Simulation summary

We ran optPBE-vdW on monoclinic NbIr (P2<sub>1</sub>/m) and found that its electronic DOS in a window of about ±0.2 eV centered on the Fermi energy is 0.705 states/eV per atom and its Fermi velocity averaged over the Fermi surface is 4.772 10⁵ m/s.
We ran WC on the (101) facet of tetragonal BaMgAu (P4/nmm) (film 15.9 angstroms in thickness) and found that its electronic DOS in a window of about ±0.2 eV centered on the Fermi energy is 0.705 states/eV per atom.
When the (100) facet of tetragonal MgTi<sub>2</sub>Pt<sub>2</sub> (P4/mbm) (film 11.3 angstroms in thickness) is calculated with optB88-vdW, the electronic DOS in a window of about ±0.2 eV centered on the Fermi energy is 1.160 states/eV per atom.
We ran DFT-PBEsol on the (110) facet of tetragonal MgScNi (P4/mmm) (film 4.5 angstroms in thickness) and found that its electronic DOS in a window of about ±0.2 eV centered on the Fermi energy is 0.797 states/eV per atom.
We ran DFT (LDA) on the (100) surface of Ag3Cu (P4/nmm) (4.3 Å film) and found that its electronic DOS in a window of about ±0.2 eV centered on the Fermi energy is 0.268 states/eV per atom.
We ran DFT-PBEsol on the (010) surface of MoNiP (Pnma) (10.9 Å film) and found that its electronic DOS in a window of about ±0.2 eV centered on the Fermi energy is 0.626 states/eV per atom.
When the (010) surface of PtNiZn3 (C2/c) (13.6 Å film) is calculated with DFT (LDA), the electronic DOS in a window of about ±0.2 eV centered on the Fermi energy is 0.310 states/eV per atom.
When the (100) facet of monoclinic Nb<sub>8</sub>V<sub>2</sub>Mo (C2/m) (film 15.1 angstroms in thickness) is calculated with HSEsol, the electronic DOS in a window of about ±0.2 eV centered on the Fermi energy is 0.993 states/eV per atom.
When a (100) film of YNi2Zn4 (about 10 Å thick (on the ordered crystal's own axes), with Ag for the outermost Zn) is calculated with DFT-PBEsol, the electronic DOS in a window of about ±0.2 eV centered on the Fermi energy is 0.745 states/eV per atom.
When the (100) facet of orthorhombic YPd<sub>3</sub>Au<sub>4</sub> (Immm) (film 5.9 angstroms in thickness) is calculated with DFT-HSE06, the electronic DOS in a window of about ±0.2 eV centered on the Fermi energy is 0.334 states/eV per atom.
When the (110) facet of tetragonal IrRh<sub>2</sub>Ni<sub>2</sub>Al<sub>5</sub> (P4/mmm) (film 4.2 angstroms in thickness) is calculated with DFT-r2SCAN, the electronic DOS in a window of about ±0.2 eV centered on the Fermi energy is 0.507 states/eV per atom.
We ran DFT-r2SCAN on the (110) surface of Pt4Ni5 (C2/m) (6.7 Å film) and found that its electronic DOS in a window of about ±0.2 eV centered on the Fermi energy is 0.769 states/eV per atom, its spin polarization ratio near the Fermi energy is -63.21 % and its largest local magnetic moment (spin contribution) is 1.092 Bohr magnetons.
We ran DFT-PBEsol on rhombohedral La<sub>2</sub>SbSe (R-3m) and found that its electronic DOS in a window of about ±0.2 eV centered on the Fermi energy is 0.444 states/eV per atom, its Fermi velocity averaged over the Fermi surface is 5.442 10⁵ m/s, its polycrystalline shear modulus in the Voigt-Reuss-Hill approximation is 34.97 GPa, its Young's modulus (Voigt–Reuss–Hill average) is 89.14 GPa, its c<sub>11</sub> is 111.5 GPa and its c<sub>12</sub> is 34.97 GPa.
We ran DFT-HSE06 on monoclinic Sr<sub>3</sub>Au<sub>2</sub>Ga<sub>4</sub> (C2/m) and found that its electronic DOS in a window of about ±0.2 eV centered on the Fermi energy is 0.417 states/eV per atom.
We ran DFT-PBEsol on the (001) surface of YVGe (P4/nmm) (7.6 Å film) and found that its electronic DOS in a window of about ±0.2 eV centered on the Fermi energy is 1.143 states/eV per atom and its largest local magnetic moment (spin contribution) is 0.000 Bohr magnetons.
We ran DFT-HSE06 on hexagonal Y<sub>6</sub>AlSb<sub>2</sub> (P-62m) and found that its electronic DOS in a window of about ±0.2 eV centered on the Fermi energy is 0.816 states/eV per atom.
We ran DFT-PBEsol on the (11-20) surface of CoCu (R-3m) (7.4 Å film) and found that its electronic DOS in a window of about ±0.2 eV centered on the Fermi energy is 0.722 states/eV per atom, its spin polarization ratio near the Fermi energy is -47.50 % and its largest local magnetic moment (spin contribution) is 1.840 Bohr magnetons.
We ran DFT-PBEsol on the (001) facet of orthorhombic TaRhP (Pnma) (film 10.7 angstroms in thickness) and found that its electronic DOS in a window of about ±0.2 eV centered on the Fermi energy is 0.810 states/eV per atom.
We ran DFT-HSE06 on a (010) slab of Rh<sub>3</sub>CuZn<sub>2</sub> (approximately 13 Å thick, {110} in cubic notation) and found that its electronic DOS in a window of about ±0.2 eV centered on the Fermi energy is 0.564 states/eV per atom.
When the (11-20) facet of rhombohedral Pt<sub>3</sub>Ag (R-3m) (film 5.5 angstroms in thickness) is calculated with DFT-PBEsol, the electronic DOS in a window of about ±0.2 eV centered on the Fermi energy is 1.653 states/eV per atom.
We ran vdW-DF2 on the (100) facet of orthorhombic ScAgGa (Immm) (film 4.5 angstroms in thickness) and found that its electronic DOS in a window of about ±0.2 eV centered on the Fermi energy is 1.085 states/eV per atom.
We ran DFT-PBEsol on the (010) surface of CaTi2N3 (Immm) (6.2 Å film) and found that its electronic DOS in a window of about ±0.2 eV centered on the Fermi energy is 0.303 states/eV per atom.
When the (110) facet of tetragonal Y<sub>3</sub>Ru<sub>2</sub>Ni (P4/mmm) (film 9.5 angstroms in thickness) is calculated with DFT-HSE06, the electronic DOS in a window of about ±0.2 eV centered on the Fermi energy is 0.590 states/eV per atom.
When a (110) film of YPd2Sn (about 7 Å thick, with Ni for the outermost Pd) is calculated with TASK, the electronic DOS in a window of about ±0.2 eV centered on the Fermi energy is 0.459 states/eV per atom.
When the (110) facet of tetragonal TaAu<sub>2</sub>Cu (P4mm) (film 8.1 angstroms in thickness) is calculated with MS-PBEl, the electronic DOS in a window of about ±0.2 eV centered on the Fermi energy is 0.700 states/eV per atom.
When the (100) facet of tetragonal IrCuZnGa (I-4m2) (film 9.5 angstroms in thickness) is calculated with DFT-r2SCAN, the electronic DOS in a window of about ±0.2 eV centered on the Fermi energy is 0.321 states/eV per atom.
We ran DFT-PBEsol on the (110) surface of IrIn2 (Fm-3m) (8.9 Å film) (remark: doubtful) and found that its electronic DOS in a window of about ±0.2 eV centered on the Fermi energy is 0.469 states/eV per atom.
When the (100) facet of tetragonal LaRu<sub>2</sub>Si<sub>2</sub>N (I4/mmm) (film 8.1 angstroms in thickness) is calculated with SCAN+rVV10 (remark: doubtful), the electronic DOS in a window of about ±0.2 eV centered on the Fermi energy is 0.481 states/eV per atom.
When the (100) facet of monoclinic TlFeSe<sub>2</sub> (C2/m) (film 5.1 angstroms in thickness) is calculated with DFT-PBEsol, the electronic DOS in a window of about ±0.2 eV centered on the Fermi energy is 0.680 states/eV per atom, the spin polarization ratio near the Fermi energy is -22.22 % and the largest local magnetic moment (spin contribution) is 0.588 Bohr magnetons.
When the (110) facet of L21 TiCu<sub>2</sub>Al (film 8.4 angstroms in thickness) is calculated with DFT-PBEsol, the electronic DOS in a window of about ±0.2 eV centered on the Fermi energy is 0.629 states/eV per atom.
When the (11-20) surface of Au2AgZn (R-3m) (7.2 Å film) is calculated with DFT-r2SCAN (remark: doubtful), the electronic DOS in a window of about ±0.2 eV centered on the Fermi energy is 0.315 states/eV per atom.
When hexagonal Pt<sub>2</sub>AuCu (P6<sub>3</sub>/mmc) is calculated with HSEsol, the electronic DOS in a window of about ±0.2 eV centered on the Fermi energy is 0.353 states/eV per atom.